Computed values

Within r²SCAN+rVV10, a P-3m1 hexagonal La₂O₃ (101̄0) film, free-standing, 4 cation layers (orientation referred to a 3.9 Å × 3.9 Å × 6.1 Å cell, 2×1 periodic cell, after adsorption of 2 HF per 48 Å² on each face) (remark: not checked against measurements; sensitive to the arrangement of H) is found to have a vacuum-level difference ΔE_vac between the two sides (absolute value) of 0.01 eV.
Within r²SCAN on r²SCAN+rVV10 geometries, a free-standing (010) film of 6 cation layers cut from antipolar orthorhombic (Pbca) HfO2 (indexed on a 10.0 × 5.2 × 5.0 Å cell, with 2 HF taken up on each face per 50 Å² cell) (remark: not checked against measurements; sensitive to the arrangement of H) is found to have a vacuum-level difference ΔE_vac between the two sides (absolute value) of 0.01 eV.
a free-standing rock-salt (Fm-3m) AlN(100) slab with 8 cation layers (2×2 slab model with a 32 Å² cross section, 2 HF added to each of its two faces) was studied in LDA on r²SCAN+rVV10 geometries (remark: not checked against measurements; it may have no barrier to the lower form; sensitive to the arrangement of H; only metastable), where its vacuum-level difference ΔE_vac between the two sides (absolute value) equals 0.00 eV.
Within r²SCAN on r²SCAN+rVV10 geometries, an isolated slab with 6 metal-atom layers built from bulk P42/nmc Hf₀.₅Zr₀.₅O₂ in the (101) orientation (indexed using lattice parameters 3.6, 3.6 and 5.2 Å, alternating planes of hafnium and zirconium, uptake of 2 H₂O per 45 Å² cell on each face) (remark: not checked against measurements; sensitive to the arrangement of H) is found to have a vacuum-level difference ΔE_vac between the two sides (absolute value) of 0.30 eV.